r2SCAN+D3(BJ) gives a sheet of Y2OBr2 [C2/m] (2 layers) an ionization potential of 4.33 eV.
vdW-DF-cx predicts that niobium incorporated on the molybdenum sublattice (Nb$_{\mathrm{Mo}}$) in La$_2$MoO$_5$ [I4/m] (1 in 4) (remark: doubtful: the moment doesn't fit the electron count, so bands are partly filled on this k-mesh) has a net magnetic moment of the simulation cell (spin only) of 2.399 Bohr magnetons and a largest on-site spin moment of 0.526 Bohr magnetons.
HSE06 gives selenium incorporated on the phosphorus sublattice (Se$_{\mathrm{P}}$) in ordered Mg$_{0.5}$Cd$_{0.5}$GeP$_2$ [I$\bar{4}$] (1 in 16) a calculated largest spacing between adjacent energy levels near the Fermi level of 1.441 eV and a calculated ε(lowest unoccupied) − ε(highest occupied) of 0.000 eV.
r²SCAN predicts that a (110)-oriented surface of Ni$_3$InAl$_2$ [P4/mmm] (6.2 Å film) has a vacuum work function of 4.73 eV.